Compound	System	Theory	Remark	Number of s electrons gained within the atom's sphere on introducing the defect
amorphous indium gallium oxide with an atomic In:Ga ratio of 2:1	Ga atom (with a share of the trapped electrons; neighbours O at 1.88, 1.94 and 1.95 Å; nearest metal In at 2.73 Å; 1.62 Å from the defect) at an O vacancy holding one H (charge -1; as H on metal; the missing O was bonded to 2 In and 1 Ga; nearest metals Ga at 1.6 Å, In at 1.9 Å, In at 2.4 Å, In at 3.1 Å and Ga at 3.1 Å)	r2SCAN	a learned potential made the glass; metals trap two of the electrons, and in HSE06 such forms are almost never as stable as charge +1	0.13
amorphous indium zinc oxide with an atomic In:Zn ratio of 1:5	Zn atom (with a share of the trapped electrons; neighbours O at 1.92 and 1.98 Å; nearest metal Zn at 2.49 Å; 3.0 Å from the defect) at interstitial H (charge -1; as a hydroxyl; nearest metals Zn at 2.4 Å, Zn at 2.4 Å, Zn at 2.4 Å, Zn at 2.6 Å and Zn at 2.7 Å)	r2SCAN	a learned potential made the glass; metals trap two of the electrons, and in HSE06 such forms are almost never as stable as charge +1; includes a lasting rearrangement of the glass	0.12